{"compound": "ZrSiO4(101) (zircon structure)–Rh(001) interface", "method": "r²SCAN+rVV10", "interfacial separation [angstrom]": 2.03}
{"compound": "ZrO2 with a largely disordered Zr3Ca metal gate", "method": "r²SCAN with HSE06 band edges", "remark": "a learned potential made the glass; doubtful", "p-type SBH [eV]": 4.325}
{"compound": "SiGe(001)/SnP3 interface", "method": "r²SCAN with HSE06 band edges", "remark": "this method failed its lab check", "n-type SBH [eV]": 0.43, "p-type SBH [eV]": 0.60}
{"compound": "cubic Ir(111) grown on cubic ZrRh3(111)", "method": "r²SCAN+rVV10", "work of interfacial separation [J m⁻²]": 5.65, "shortest interatomic distance across the interface [angstrom]": 2.71, "ΔΦ (Ir relative to ZrRh3) [eV]": 1.06}
{"compound": "cubic Si(100) covered by orthorhombic As2O5(100)", "method": "r²SCAN+rVV10 with HSE06 band edges", "VBM of As2O5 relative to Si [eV]": -3.24, "CBM of As2O5 relative to Si [eV]": -0.56}
{"compound": "cubic Sc3InN(111) grown on rhombohedral Ge4As2Te7(0001)", "method": "r²SCAN+rVV10", "remark": "this method failed a lab check: work of separation", "work of interfacial separation [J m⁻²]": 1.36}
{"compound": "orthorhombic As2SO6(001) grown on tetragonal Ba2ZrO4(001)", "method": "r²SCAN+rVV10", "work of interfacial separation [J m⁻²]": 0.54, "shortest interatomic distance across the interface [angstrom]": 1.73, "interface dipole [eV]": 2.17}
{"compound": "trigonal SiTe2(01-11) contact on orthorhombic PbZrO3(011)", "method": "r²SCAN+rVV10 with HSE06 band edges", "remark": "this method failed a lab check: a barrier's change between two metals on one substrate", "n-type SBH [eV]": 1.97, "p-type SBH [eV]": 1.57}
{"compound": "BeO(10−10) (wurtzite structure)–Y(0001) interface", "method": "r²SCAN+rVV10", "remark": "this method failed its lab check", "work of separation (WoS) [J m⁻²]": 1.08, "work of adhesion (capped at twice the metal surface energy) [J m⁻²]": 1.08, "Young–Dupré contact angle [deg]": 96}
{"compound": "junction between MgTe0.9375Se0.0625 and InSb on InSb(110)", "method": "HSE06 + SOC", "remark": "this method failed a lab check: barrier for electrons", "CBM of InSb relative to MgTe0.9375Se0.0625 [eV]": -1.172}
{"compound": "I4/mmm WSi2(101) on P-3m1 SrZn2As2(10-11)", "method": "r²SCAN+rVV10 with HSE06 band edges", "remark": "this method failed a lab check: a barrier's change between two metals on one substrate", "n-type SBH [eV]": 0.75, "p-type SBH [eV]": 0.34}
{"compound": "tetragonal Ni3P(110) contact on cubic AlP(110)", "method": "r²SCAN+rVV10 with HSE06 band edges", "remark": "this method failed a lab check: a barrier's change between two metals on one substrate", "n-type SBH [eV]": 0.87, "p-type SBH [eV]": 1.39}
{"compound": "ErZn12 on Si(111)", "method": "DFT (r2SCAN)", "interfacial energy σ [J m⁻²]": 0.80}
{"compound": "InGaAs2(110)/V interface", "method": "DFT (r2SCAN)", "interfacial energy σ [J m⁻²]": 0.08}
{"compound": "hexagonal Si3N4(11-20) covered by TiO2(110) (P4_2/mnm)", "method": "r²SCAN+rVV10 with HSE06 band edges", "VBM of TiO2 relative to Si3N4 [eV]": 0.51, "CBM of TiO2 relative to Si3N4 [eV]": -1.91}
{"compound": "Si(110)/Sr5Si3 interface, with Al segregation", "method": "r²SCAN with HSE06 band edges", "remark": "this method failed its lab check", "n-type SBH [eV]": 0.75, "p-type SBH [eV]": 0.37}
{"compound": "interstitial fluorine at the interface between C49-TiSi2(010) and Si(001)", "system": "1.69×10¹⁴/cm²", "method": "DFT (r2SCAN)", "remark": "another sort of site lies lower; the contact is strongly strained; a lone dopant may differ; an idealized interface; this method failed its lab check", "E_seg (from bulk Si) [eV]": -2.02, "segregation energy E_seg referenced to C49-TiSi2 bulk (negative = favors interface) [eV]": -3.89, "redistribution energy of the dopant from bulk Si into bulk C49-TiSi2 [eV]": 1.87}
{"compound": "cubic PbSe(100) covered by rhombohedral CuGaO2(01-12)", "method": "r²SCAN+rVV10 with HSE06 band edges", "VBM of CuGaO2 relative to PbSe [eV]": -0.56}
{"compound": "tetragonal SrO2(001) grown on trigonal Hf2N2S(01-11)", "method": "r²SCAN+rVV10", "work of interfacial separation [J m⁻²]": 0.96, "shortest interatomic distance across the interface [angstrom]": 2.42, "interface dipole [eV]": -2.13}
{"compound": "bilayer of CrTe2", "method": "r²SCAN+rVV10", "normal stiffness K_n [GPa/nm]": 88.4, "k_s [GPa/nm]": 22.0, "z_min(upper-layer nuclei) − z_max(lower-layer nuclei) [angstrom]": 2.998}
{"compound": "tetragonal W5Si3(100) grown on pyroxene-type BiGaO3(100)", "method": "r²SCAN+rVV10", "shortest interatomic distance across the interface [angstrom]": 1.85, "interface dipole [eV]": 0.58}
{"compound": "tetragonal Sr4P2O(001) grown on tetragonal Zr3GeO8(001)", "method": "r²SCAN+rVV10", "work of interfacial separation [J m⁻²]": 1.09, "shortest interatomic distance across the interface [angstrom]": 2.50, "interface dipole [eV]": -2.00}
{"compound": "F-43m BN(110) on R-3m Bi4Te3(10-11)", "method": "r²SCAN+rVV10", "work of interfacial separation [J m⁻²]": 0.35, "shortest interatomic distance across the interface [angstrom]": 2.41, "interface dipole [eV]": 0.39}
{"compound": "Ge(111)/SrSi interface", "method": "r²SCAN with HSE06 band edges", "n-type SBH [eV]": 0.51, "p-type SBH [eV]": 0.14}
{"compound": "orthorhombic Ru5Si3(010) grown on monoclinic YTaO4(001)", "method": "r²SCAN+rVV10", "shortest interatomic distance across the interface [angstrom]": 1.73, "interface dipole [eV]": 0.02}
{"compound": "monolayer Sb2Te3 on TiN(100)", "method": "r²SCAN+rVV10 with HSE06 band edges", "remark": "this method failed a lab check: a barrier's change between two contacts, against spectra", "n-type SBH [eV]": -0.445, "p-type SBH [eV]": 1.179}
{"compound": "P63/mmc MnBi(10-10) on F-43m ZnTe(110)", "method": "r²SCAN+rVV10", "remark": "this method failed a lab check: work of separation", "work of interfacial separation [J m⁻²]": 0.81}
{"compound": "I4/mmm Ca4P2O(001) on Pna21 BeSiN2(100)", "method": "r²SCAN+rVV10", "work of interfacial separation [J m⁻²]": 2.28, "shortest interatomic distance across the interface [angstrom]": 2.20, "interface dipole [eV]": -1.99}
{"compound": "junction between β-Al1.25In0.25Ga0.5O3 and β-Al0.75In0.5Ga0.75O3 on β-Ga2O3(010)", "method": "a dielectric-dependent hybrid + SOC", "remark": "this method failed a lab check: barrier for holes", "VBM of β-Al1.25In0.25Ga0.5O3 relative to β-Al0.75In0.5Ga0.75O3 [eV]": -0.170}
{"compound": "rock-salt ErAs(100) contact on tetragonal HfO2(001)", "method": "r²SCAN+rVV10 with HSE06 band edges", "remark": "this method failed a lab check: a barrier's change between two metals on one substrate; 4f levels left out", "n-type SBH [eV]": 1.27, "p-type SBH [eV]": 5.04}
{"compound": "tetragonal Ta2Ni(211) grown on rhombohedral B6P(10-11)", "method": "r²SCAN+rVV10", "remark": "this method failed a lab check: work of separation", "work of interfacial separation [J m⁻²]": 4.47}
{"compound": "CaFe2O4-type SrY2O4(001) covered by rhombohedral BaTiO3(11-20)", "method": "r²SCAN+rVV10 with HSE06 band edges", "VBM of BaTiO3 relative to SrY2O4 [eV]": -0.50, "CBM of BaTiO3 relative to SrY2O4 [eV]": -2.13}